Calculated properties

- Cu2InGaTe4 (I-4), temperature: 600, bands: hse06, carriers: holes, doping: 19: phonons at Γ and the response to a field (r²SCAN+rVV10) DC dielectric constant specified in the AMSET settings 13.6, effective polar-mode energy E_po 21 meV
- Ti3WN6 (Cmc21): Boltzmann equation in r²SCAN coherence fraction κ_C/(κ_P + κ_C) at 300 K from r2SCAN BTE calculations 12.00 %, r2SCAN Boltzmann-transport lattice thermal conductivity anisotropy (highest/lowest direction) at 300 K 2.39, minimum over directions of the lattice thermal conductivity κ_l at 300 K from r2SCAN Boltzmann transport 2.74 W/m·K, average frequency-normalised phonon linewidth at 300 K (Boltzmann transport, r2SCAN) 2.30 %, lattice thermal conductivity (κ_xx + κ_yy + κ_zz)/3 at 300 K in r2SCAN 5.08 W/m·K
- aluminium selenide (Cc): a fit to the RPA's screening (on r²SCAN's bands) range-separation parameter 1.18 Å⁻¹
- WGeAs (C2/m): DFT (r2SCAN) modulus of rigidity 114 GPa
- ScRu2Al (P4/mmm), (111) facet: DFT (r2SCAN) E_surf 2.12 J/m^2
- Hg4Te3S (I-42m): DFT (r2SCAN) modulus of rigidity 13 GPa, modulus of elasticity 35 GPa
- LiRhGeO4 (Imma): DFT (r2SCAN) κ_L along the highest-κ direction at 300 K (r2SCAN, BTE) 29.63 W/m·K
- Mg8V5O16 (P1): r²SCAN+U with independent particles and r²SCAN+U's gap, where absorption reaches 1 per μm photon energy at which the absorption coefficient reaches 1 μm⁻¹ 0.73 eV
- V6CoNi (Pm-3): r²SCAN, with independent particles k_film(193 nm) 2.56, n_film(193 nm) 0.90, thickness giving an optical density (OD) of 3 at a wavelength of 193 nm 44 nm
- BaWN3 (P21/c), (10-2) surface: DFT (r2SCAN) valence band maximum below the vacuum level 3.30 eV
- Ti3CN2 (Immm): DFT (r2SCAN) Fermi velocity (RMS average) 6.34 10⁵ m/s, plasma frequency along the a axis 6.30 eV, plasma frequency along the b axis 6.94 eV, plasma energy along the c direction 5.44 eV
- CoZn4 (I4/m): DFT (r2SCAN) formation energy -0.03 eV atom⁻¹
- MgCoNi (Imma), (001) facet: DFT (r2SCAN) E_surf 1.89 J/m^2
- HfSnO4 (Cmmm): hybrid DFT (HSE06) calculated direct gap E_g^dir 4.12 eV
- Hg4Se3S (P3221), (11-20) facet: r²SCAN+rVV10 E_surf 0.36 J/m^2
- defect chalcopyrite Hg2SnSe4: hybrid DFT (HSE06) calculated E_gap 1.09 eV
- LiCrPO4 (P21/m): r²SCAN, with a whole hole absorption cross-section at the first O K-edge peak with a full core hole 1.653 Mb, O K-edge first-peak energy with a full core hole 537.07 eV, first inflection point of the O K-edge with a full core hole 533.0 eV, position of the most intense feature in the oxygen K-edge spectrum calculated with a full 1s hole 537.1 eV
- Li2SnGeS4 (I-42m): r²SCAN+rVV10 volume 20.1 Å³ per atom
- barium nickel tungstate (Fm-3m), (331) facet: DFT (r2SCAN) (remark: may be polar) E_surf 1.18 J/m^2
- Ba3Y4O9 (R3): hybrid DFT (HSE06) (remark: without LO-TO splitting) highest-frequency Γ mode without LO–TO splitting 657 cm^-1
- Y3Sb2Te (Immm): r²SCAN+rVV10 mass per unit volume 6.01 g/cm³, energy above the convex hull of competing phases -7 meV per atom, atomization energy per atom 5.03 eV atom⁻¹, DOS at the Fermi level 0.30 per eV per atom
- ZrNi4Pt (F-43m), (100) facet: DFT (r2SCAN) E_surf 2.44 J/m^2
- ScAuAl2 (Cmcm): Eliashberg theory (on r²SCAN's linear response, with PBEsol's spin-orbit correction) Sommerfeld coefficient γ (r2SCAN, SOC-corrected where applicable) 3.69 mJ/(mol K²), anisotropic Eliashberg T_c (r2SCAN, with any spin-orbit correction) 0.0 K, EPC constant λ 0.269, r2SCAN-based isotropic Migdal–Eliashberg critical temperature corrected for spin-orbit interaction where applicable 0.0 K, product λ⟨ω²⟩ of EPC constant and mean square phonon frequency in r2SCAN, with any SOC correction 149 meV², ω_log 17.5 meV
- Si2Te (Cmcm): vdW-DF-cx volume 25.3 Å³ per atom
- Sc2(SO4)2(SeO4) (Pc): r²SCAN+rVV10 mass per unit volume 3.01 g/cm³, energy above the convex hull of competing phases -1 meV per atom, atomization energy per atom 5.11 eV atom⁻¹
- HgBeS2 (I-42d): r²SCAN+rVV10, harmonic lowest zone-centre optical mode frequency calculated with r2SCAN (negative if imaginary) 45 cm^-1, highest Γ-point phonon frequency without LO-TO splitting (r2SCAN) 533 cm^-1, r2SCAN frequency of the softest cell-doubling mode (imaginary shown as negative) 32 cm^-1, frequency of the most unstable phonon mode from r2SCAN (negative, or 0 if all modes are stable) 0 cm^-1, max. phonon freq. (r2SCAN) 577 cm^-1, mean phonon wavenumber at the r²SCAN level 269 cm^-1
- AcNiZn2 (Cmcm): DFT (r2SCAN) formation energy -0.34 eV atom⁻¹
- LaTcSi (P4/nmm), (001) facet: DFT (r2SCAN) E_surf 0.41 J/m^2
- TiVPbC (P-3m1): DFT (PBEsol) volume 14.6 Å³ per atom
- BaMn6O12 (C2/m): DFT (r2SCAN) mass per unit volume 5.25 g/cm³, energy above the convex hull of competing phases -7 meV per atom, atomization energy per atom 5.16 eV atom⁻¹
- orthorhombic AIS, temperature: 600, bands: hse06, carriers: electrons, doping: 19: perturbation theory (r²SCAN) high-frequency dielectric constant ε_∞ used in the AMSET calculation 6.4
- Mo2CrB2 (P4/mbm): r²SCAN, from the Fermi surface average Drude plasma frequency 3.05 eV